When the (010) rubidium tin trichloride surface (Amm2, orthorhombic) (d_slab = 7.6 Å) is calculated with HISS (remark: doubtful: the cells may differ in a second way, such as a distortion that only some of them made, so their differences needn't come from the stated change), the IP is 6.4 eV.

We ran HSE06 on the (11-20) KTlCl2 surface (R3m, rhombohedral) (d_slab = 4.3 Å) and found that its IP is 6.2 eV.

We ran HISS on the (100) surface of Na2SrCoO4 (I-4) (8.5 Å film) and found that its IP is 7.1 eV.

When a nanosheet of LiCN4H2O (P-1, triclinic) (2-layer) is calculated with mBEEF, the IP is 6.2 eV.

We ran r2SCAN on the (001) MgH2OCl2 surface (Pnma, orthorhombic) (d_slab = 11.3 Å) and found that its IP is 5.7 eV.

We ran HSE06 on the (11-20) Cs5AuAs2 surface (R-3m, rhombohedral) (d_slab = 9.2 Å) and found that its IP is 2.2 eV.

We ran PBEsol on the (010) Cd3SeTe2 surface (Cc, monoclinic) (d_slab = 20.2 Å) and found that its IP is 5.3 eV.

When the (10-10) surface of InGa3Al2N6 (P31m) (9.6 Å film) is calculated with PBEsol, the IP is 6.0 eV.